Simulation summary

BEEF-vdW, on RPBE's structures predicts that the (211) surface of Fe₃Si in Pm3̄n, No. 223 has an E_ads(H) from BEEF-vdW of -0.48 eV, an E_ads(N) from BEEF-vdW of -0.62 eV and a BEEF-vdW adsorption energy difference (H minus N) of 0.14 eV. BEEF-vdW, on RPBE's structures gives the (100) surface of BaRu6O12 in P4/n an E_ads(H) from BEEF-vdW of -0.99 eV, an E_ads(S) from BEEF-vdW of -0.67 eV and a BEEF-vdW adsorption energy difference (H minus S) of -0.32 eV. BEEF-vdW, on RPBE's structures gives the (121) surface of Ag₄Sb₂SnTe₈Y in C2/m, No. 12 (slab: large) an E_ads(H) from BEEF-vdW of 0.28 eV, a BEEF-vdW-computed energy of adsorption for CO of -0.52 eV and a ΔE_H* − ΔE_CO* (BEEF-vdW) of 0.79 eV. BEEF-vdW, on RPBE's structures gives the (100) surface of NiP in Pbca (slab: large) an E_ads(H) from BEEF-vdW of 0.14 eV, an E_ads(S) from BEEF-vdW of 0.19 eV and a BEEF-vdW adsorption energy difference (H minus S) of -0.06 eV. BEEF-vdW, on RPBE's structures gives the (101̄4) surface of Bi₂TmY in R3̄m, No. 166 (slab: large) an E_ads(H) from BEEF-vdW of 0.83 eV, a BEEF-vdW-computed energy of adsorption for CO of -0.68 eV and a ΔE_H* − ΔE_CO* (BEEF-vdW) of 1.51 eV. BEEF-vdW, on RPBE's structures gives the (010) surface of Nb₇O₈ in Cmmm, No. 65 (slab: large) an E_ads(H) from BEEF-vdW of 0.25 eV. BEEF-vdW, on RPBE's structures gives the (010) surface of Ti2BN in Cmcm (slab: large) an E_ads(H) from BEEF-vdW of -0.57 eV. BEEF-vdW, on RPBE's structures gives the (011̄8) surface of ordered Zr₀.₇₅Ti₀.₂₅C in R3̄m, No. 166 (slab: large) an E_ads(H) from BEEF-vdW of -0.62 eV, an E_ads(N) from BEEF-vdW of -0.62 eV and a BEEF-vdW adsorption energy difference (H minus N) of 0.00 eV.